r2SCAN predicts that the (0001) surface of Sc3Zr2Sn3 [P63/mcm] has an adsorption energy of the undissociated CH4 molecule with the r²SCAN meta-GGA of -0.25 eV. r2SCAN gives Ca4Pt [I4/mmm] a total magnetic moment per atom of 0.0 Bohr magnetons per atom. r2SCAN gives LaCuOSe [P4/nmm] a bulk modulus B0 of 83 GPa. GW (G0W0@r2SCAN) gives SrCaSi [Pnma] (start: r²SCAN) a calculated band-gap energy of 1.0 eV. HSE06 gives ordered Mg0.5Zn0.5O [P4/mmm] a calculated band-gap energy of 3.5 eV. Experiment gives Mg0.5Zn0.5O (alloy) a band gap of 4.5 eV (film, metastable solid solution). r2SCAN gives PdAu7 intermetallic [I4/mmm] a shear modulus of 25 GPa and an elastic modulus (E) of 71 GPa. HSE06 with spin-orbit coupling where it matters, averaged at 300 K, over all directions predicts that CdBeSeS [Cc] (carriers: holes) has a direction-averaged hole mass from HSE06 of 0.49 m₀. r2SCAN gives a (112)-oriented surface of TiWPd6 intermetallic [P4/mmm] (slab: large) a r2SCAN-calculated hydrogen adsorption energy ΔE_H of -0.70 eV, a r2SCAN-calculated nitrogen adsorption energy ΔE_N of -1.25 eV and an E_ads(H) − E_ads(N) (r2SCAN) of 0.56 eV. r2SCAN predicts that CrSi2P4 [R3m] has a calculated smallest direct band-gap energy Eg,dir of 0.58 eV. r2SCAN predicts that ordered Sn0.5Ge0.5O2 [Pbcn] has a formation energy from the elements of -1.8 eV atom⁻¹. r2SCAN predicts that a VGd2O2Se2(01-12) slab [R-3m] has a surface energy γ of 0.9 J/m2. r2SCAN predicts that manganese aluminum boride (Mn5AlB6) [P2_1/m] has a maximum on-site magnetic moment of 2.11 μB, a net magnetization of 1.08 T, a modulus of the electron spin polarization P(EF) of 17 % and an energy of the lowest non-ferromagnetic order relative to the ferromagnetic state of 19 meV per magnetic atom.